Y₂Mg₉Sr [R-3m, rhombohedral], neutral Vac_{Sr} center, 48-atom cell by LDA → density of states within about 0.4 eV of the Fermi level 0.876 states/eV per atom
(110)-oriented ZnCoRuTa surface [F-43m, cubic], 16.9 Å film by r2SCAN → density of states within about 0.2 eV of the Fermi level 0.419 states/eV per atom